Task: estimate the DFT (PBE) result for a (110) film of InP (t ≈ 8 Å, outermost P atoms replaced with Bi).
Answer: conduction band minimum below the vacuum level 3.3 eV